Simulation summary

1. LiAuC2 (lithium gold carbide) [P-6m2, #187]: LDA calculated minimum direct band gap 1.233 eV
2. rhombohedral Al4C3, (10-10) plane strained biaxially by -3%, remaining dimensions unchanged: DD-r2SCANH calculated minimum direct band gap 3.037 eV
3. ordered Mg0.5Cd0.5SiP2 [I-4, #82], -1.2% equibiaxial strain in (001): HISS calculated minimum direct band gap 2.514 eV, E(ε) − E(0) 2.095 meV atom⁻¹, ⟨σ∥⟩ (tension positive) -1.365 GPa
4. Cd6BeS7 (cadmium beryllium sulfide) [R3m, #160]: GW (G₀W₀@r2SCAN) calculated minimum direct band gap 2.313 eV
5. pseudocubic Si3P4 [P-43m]: LMBJ calculated minimum direct band gap 0.914 eV
6. GaAl2PAs2 [P3m1, #156], at 4 GPa: mBJ calculated minimum direct band gap 2.472 eV
7. CdGaSbS [R3m, #160]: HSE06 calculated minimum direct band gap 0.886 eV
8. ordered Mg0.25Cd0.25Zn0.5S [Cm, #8]: HSE06 calculated minimum direct band gap 3.069 eV
9. AlB4N5 [Imm2, #44], +2% equibiaxial strain in (001): GFN1-xTB (tight binding) calculated minimum direct band gap 2.868 eV
10. ZrTeHI [R3m]: DD-RSH-CAM calculated minimum direct band gap 2.473 eV
11. tetragonal BaO2, uniaxial [100] strain of -2%: HSE06 calculated minimum direct band gap 3.896 eV
12. Al2S3 [C2/m], -2% biaxial strain in the (001) plane: GLLB-SC calculated minimum direct band gap 4.299 eV; vs experiment: unstrained Al2S3 (P61): band gap = 4.1 eV
13. ordered Cd0.5Hg0.25Zn0.25S [R3m, #160]: HSE06 calculated minimum direct band gap 1.619 eV
14. SrAl2S4 (strontium aluminum sulfide) [I422, #97]: HSE06 calculated minimum direct band gap 5.031 eV
15. ordered Mg0.2Hg0.8S0.2Te0.8 [I-4m2, #119], -0.75% equibiaxial strain in (001): HSE06 calculated minimum direct band gap 0.484 eV, E(ε) − E(0) 0.505 meV atom⁻¹, ⟨σ∥⟩ (tension positive) -0.329 GPa
16. ordered Ge0.125Si0.875 [P-43m, #215]: HSE06 calculated minimum direct band gap 0.992 eV
17. RaAl2H6 (radium aluminum hydride) [R3m, #160]: DD-RSH-CAM calculated minimum direct band gap 3.784 eV
18. ZnAl2SiO6 [R3, #146]: QSGW calculated minimum direct band gap 8.795 eV
19. ordered Sc1.5In0.5YN3 [P3m1, #156]: evGW0@PBEsol calculated minimum direct band gap 1.886 eV
20. 2H-YCuO2 [P63/mmc], +1.6% uniaxial strain along [0001]: HSE06 calculated minimum direct band gap 4.111 eV, E(ε) − E(0) 2.766 meV atom⁻¹, σ_uniaxial (tensile > 0) 3.639 GPa
21. CuAgZnSiS4 [I-4, #82]: r2SCAN0 calculated minimum direct band gap 3.416 eV
22. Sr2ScNbO6 (strontium scandium niobium oxide) [Fm-3m, #225], in the Ba2ScNbO6 lattice: HSE06 calculated minimum direct band gap 4.226 eV
23. chalcopyrite CdSnAs2 [I-42d, #122], -1.5% equibiaxial strain in (100): HSE06 calculated minimum direct band gap 0.301 eV, E(ε) − E(0) 3.229 meV atom⁻¹, ⟨σ∥⟩ (tension positive) -1.179 GPa; vs experiment: unstrained CdSnAs2 (chalcopyrite, I-42d): band gap = 0.26 eV (298 K)
24. GaSc2Al3N6 [P3m1]: HSE06 calculated minimum direct band gap 2.578 eV
25. H3OI [R3m, #160]: HSE06+D3 calculated minimum direct band gap 4.972 eV
26. AuBiOTe [P4/nmm, #129], in the AgBiOTe lattice: HISS+SOC calculated minimum direct band gap 0.316 eV
27. ordered Mg0.5Cd0.5S0.25Te0.75 [Cm, #8], -3.6% equibiaxial strain in (001): DD-r2SCANH calculated minimum direct band gap 2.486 eV
28. Li2NbBiO6 [R-3]: HSE06 calculated minimum direct band gap 3.312 eV
29. Sr2Ca4TeSe5 [C2, #5], shear strain of +3.38% between the [100] and [010] directions: GW (G₀W₀@r2SCAN) calculated minimum direct band gap 4.171 eV
30. Ba2TiPdO6 (barium titanium palladium oxide) [Fm-3m, #225]: DD-RSH-CAM calculated minimum direct band gap 2.524 eV
31. ordered Cd0.75Hg0.25S0.75Se0.25 [P3m1, #156]: HSE12 calculated minimum direct band gap 1.624 eV
32. Pb4CdS3Se2 [I4mm, #107]: r2SCAN+rVV10 calculated minimum direct band gap 0.788 eV